compound & system & method & remark & result \\
\hline
reaction Ni(C3H5)(C5H5) + BCl$_{3}$ → NiCl(C5H5) + BCl$_{2}$CH$_{2}$CHCH$_{2}$ in the gas phase & - & ωB97X-D3(BJ) & - & reaction entropy at 298 K and 1 bar 43.9 J/(mol K); zero-point contribution to the reaction enthalpy -1.8 kJ/mol \\
gas-phase oxidative-addition pathway from CoH(PF$_{3}$)$_{3}$ + SiH$_{4}$ to CoH$_{2}$(SiH$_{3}$)(PF$_{3}$)$_{3}$ & - & ωB97X-D3(BJ) & - & reaction entropy at 298 K and 1 bar -155.0 J/(mol K); zero-point contribution to the reaction enthalpy 10.1 kJ/mol \\
homogeneous gas reaction of IrH(CO)$_{3}$ with N$_{2}$O yielding IrH(O)(CO)$_{3}$ and N$_{2}$ by transfer of an oxygen atom & - & ωB97X-D3(BJ) & a species has a lower, rearranged form & reaction entropy at 298 K and 1 bar -2.1 J/(mol K); zero-point contribution to the reaction enthalpy -5.4 kJ/mol \\
MoO(CH$_{3}$O)$_{2}$Cl$_{2}$ + CH$_{3}$OH → MoO(CH$_{3}$O)$_{3}$Cl + HCl (gas-phase protonolysis) & - & ωB97X-D3(BJ) & - & reaction entropy at 298 K and 1 bar -8.0 J/(mol K); zero-point contribution to the reaction enthalpy -10.5 kJ/mol \\
gas-phase abstraction pathway from Hf(CH$_{3}$O)$_{4}$ + Cl to Hf(CH$_{3}$O)$_{3}$(HCHO) + HCl & - & ωB97X-D3(BJ) & - & reaction entropy at 298 K and 1 bar 59.1 J/(mol K); zero-point contribution to the reaction enthalpy -20.6 kJ/mol \\
Ta(CH$_{3}$)$_{2}$Cl$_{3}$ + HCl → Ta(CH$_{3}$)Cl$_{4}$ + CH$_{4}$ (gas-phase protonolysis) & - & ωB97X-D3(BJ) & - & reaction entropy at 298 K and 1 bar -7.8 J/(mol K); zero-point contribution to the reaction enthalpy 9.7 kJ/mol \\
gas-phase abstraction step Cu(iPr-AMD) + OH → Cu(CH$_{3}$CH(CH$_{2}$)NC(CH$_{3}$)NCH(CH$_{3}$)CH$_{3}$) + H$_{2}$O & iPr-amd: N,N'-diisopropylacetamidinate & ωB97X-D3(BJ) & - & reaction entropy at 298 K and 1 bar 0.2 J/(mol K) \\
the gas-phase reaction MoCl5 + Si(NH2)(OSiH3)3 → Mo(NH2)Cl4 + SiCl(OSiH3)3 & second reactant: a molecular model of an amino group on oxide; surface modeled: silicon oxynitride & ωB97X-D3(BJ) & - & reaction entropy at 298 K and 1 bar -9.7 J/(mol K) \\
homogeneous gas reaction of RuH$_{2}$(PF$_{3}$)$_{3}$ with N$_{2}$O yielding RuH$_{2}$(O)(PF$_{3}$)$_{3}$ and N$_{2}$ by transfer of an oxygen atom & - & ωB97X-D3(BJ) & a species has a lower, rearranged form; a species is a high-lying triplet, not what would really form & reaction entropy at 298 K and 1 bar 8.5 J/(mol K); zero-point contribution to the reaction enthalpy -11.3 kJ/mol \\
the gas-phase ligand exchange IrH2F4 + AlH3 → IrH3F3 + AlH2F & - & ωB97X-D3(BJ) & a species has a lower, rearranged form; a species is a high-lying quartet, not what would really form & reaction entropy at 298 K and 1 bar 22.4 J/(mol K); zero-point contribution to the reaction enthalpy 5.6 kJ/mol \\
Si(CH$_{2}$CH$_{3}$)$_{2}$(CH$_{3}$)$_{2}$ + Zn(C$_{2}$H$_{5}$)$_{2}$ → Si(CH$_{2}$CH$_{3}$)$_{3}$(CH$_{3}$) + Zn(C$_{2}$H$_{5}$)(CH$_{3}$) (gas-phase ligand exchange) & - & ωB97X-D3(BJ) & - & reaction entropy at 298 K and 1 bar -0.4 J/(mol K); zero-point contribution to the reaction enthalpy -0.4 kJ/mol \\
the gas-phase oxidative addition IrCp(CO) + Cl2 → IrCpCl2(CO) & - & ωB97X-D3(BJ) & - & reaction entropy at 298 K and 1 bar -155.7 J/(mol K); zero-point contribution to the reaction enthalpy 8.0 kJ/mol \\
HfH$_{3}$Cl + H$_{2}$ → HfH$_{4}$ + HCl (gas-phase protonolysis) & - & ωB97X-D3(BJ) & - & reaction entropy at 298 K and 1 bar 8.9 J/(mol K); zero-point contribution to the reaction enthalpy 1.8 kJ/mol \\
gas-phase oxidative addition RhCp(CO) + GeH4 → RhH(GeH3)Cp(CO) & - & ωB97X-D3(BJ) & - & reaction entropy at 298 K and 1 bar -150.3 J/(mol K); zero-point contribution to the reaction enthalpy 11.4 kJ/mol \\
MoBr$_{4}$ + SiF$_{2}$ → Mo(SiBrF$_{2}$)Br$_{3}$ (insertion, gas phase) & - & ωB97X-D3(BJ) & - & reaction entropy at 298 K and 1 bar -158.6 J/(mol K); zero-point contribution to the reaction enthalpy 7.5 kJ/mol \\
gas-phase abstraction by OH from Co(acetylacetonate)2, giving Co(CH$_{3}$C(O)CHC(CH$_{2}$)O)(acetylacetonate) + H$_{2}$O & acac: acetylacetonate & ωB97X-D3(BJ) & - & reaction entropy at 298 K and 1 bar 8.9 J/(mol K); zero-point contribution to the reaction enthalpy -1.3 kJ/mol \\
the gas-phase ligand exchange Ru(MeCp)2 + Al(CH3)3 → Ru(MeCp)(CH3) + Al(MeCp)(CH3)2 & - & ωB97X-D3(BJ) & - & reaction entropy at 298 K and 1 bar 46.9 J/(mol K); zero-point contribution to the reaction enthalpy -4.8 kJ/mol \\
TiHCl$_{3}$ + H$_{2}$ → TiH$_{2}$Cl$_{2}$ + HCl (gas-phase protonolysis) & - & ωB97X-D3(BJ) & - & reaction entropy at 298 K and 1 bar 29.5 J/(mol K); zero-point contribution to the reaction enthalpy 2.4 kJ/mol \\
gas-phase oxidative-addition pathway from IrH(CO)$_{3}$ + SiH$_{2}$Cl$_{2}$ to IrH(SiH$_{2}$Cl)Cl(CO)$_{3}$ & - & ωB97X-D3(BJ) & - & reaction entropy at 298 K and 1 bar -171.4 J/(mol K); zero-point contribution to the reaction enthalpy 7.0 kJ/mol \\
gas-phase oxidative addition IrCp + HCl → IrHCpCl & - & ωB97X-D3(BJ) & - & reaction entropy at 298 K and 1 bar -166.1 J/(mol K); zero-point contribution to the reaction enthalpy 13.0 kJ/mol \\
BH$_{2}$Br + AlH$_{3}$ → BH$_{3}$ + AlH$_{2}$Br (gas-phase ligand exchange) & - & ωB97X-D3(BJ) & - & reaction entropy at 298 K and 1 bar -0.3 J/(mol K); zero-point contribution to the reaction enthalpy 3.2 kJ/mol \\
the gas-phase reaction WCl5 + Si(NH2)(OSiH3)3 → W(NH2)Cl4 + SiCl(OSiH3)3 & second reactant: a molecular model of an amino group on oxide; surface modeled: silicon oxynitride & ωB97X-D3(BJ) & - & reaction entropy at 298 K and 1 bar -2.3 J/(mol K) \\
YCl$_{3}$ + AlI$_{3}$ → YCl$_{2}$I + AlClI$_{2}$ (gas-phase ligand exchange) & - & ωB97X-D3(BJ) & - & reaction entropy at 298 K and 1 bar 18.2 J/(mol K); zero-point contribution to the reaction enthalpy 0.6 kJ/mol \\
gas-phase oxidative-addition pathway from MoBr$_{4}$ + H$_{2}$O to MoH(OH)Br$_{4}$ & - & ωB97X-D3(BJ) & a species has a lower, rearranged form; the path may end in a higher isomer of the product & reaction entropy at 298 K and 1 bar -153.7 J/(mol K); zero-point contribution to the reaction enthalpy 5.2 kJ/mol \\
the gas-phase ligand exchange PtF6 + SiCl4 → PtClF5 + SiCl3F & - & ωB97X-D3(BJ) & - & reaction entropy at 298 K and 1 bar 28.5 J/(mol K); zero-point contribution to the reaction enthalpy -0.7 kJ/mol \\
GaF$_{3}$ + H$_{2}$O$_{2}$ → Ga(OOH)F$_{2}$ + HF (gas-phase protonolysis) & - & ωB97X-D3(BJ) & - & reaction entropy at 298 K and 1 bar -7.8 J/(mol K); zero-point contribution to the reaction enthalpy -5.3 kJ/mol \\
gas-phase ligand exchange PtH2(CH3)Cp + AlH3 → PtH3Cp + AlH2(CH3) & - & ωB97X-D3(BJ) & - & reaction entropy at 298 K and 1 bar 41.4 J/(mol K); zero-point contribution to the reaction enthalpy 0.1 kJ/mol \\
InF$_{3}$ + SiH$_{2}$Cl$_{2}$ → InHF$_{2}$ + SiHCl$_{2}$F (gas-phase ligand exchange) & - & ωB97X-D3(BJ) & - & reaction entropy at 298 K and 1 bar 7.4 J/(mol K); zero-point contribution to the reaction enthalpy -2.3 kJ/mol \\
gas-phase protolysis Pt(MeCp)(CH3)3 + CH3C(O)OH → Pt(CH3C(O)O)(CH3)3 + MeCpH & MeCpH: 1-methylcyclopentadiene & ωB97X-D3(BJ) & - & reaction entropy at 298 K and 1 bar 12.2 J/(mol K); zero-point contribution to the reaction enthalpy -2.9 kJ/mol \\
the gas-phase ligand exchange NbH3F2 + BH3 → NbH4F + BH2F & - & ωB97X-D3(BJ) & - & reaction entropy at 298 K and 1 bar 24.8 J/(mol K); zero-point contribution to the reaction enthalpy -2.8 kJ/mol \\
gas-phase silylation TaCp(CO)4 + SiH4 → Ta(SiH3)(CO)4 + CpH & - & ωB97X-D3(BJ) & an atom bridges the metal and another atom in the product & reaction entropy at 298 K and 1 bar 40.6 J/(mol K); zero-point contribution to the reaction enthalpy 3.2 kJ/mol \\
SiBr$_{4}$ + PH$_{3}$ → PH$_{2}$SiBr$_{3}$ + HBr (gas-phase protonolysis) & - & ωB97X-D3(BJ) & - & reaction entropy at 298 K and 1 bar 17.5 J/(mol K); zero-point contribution to the reaction enthalpy -2.2 kJ/mol \\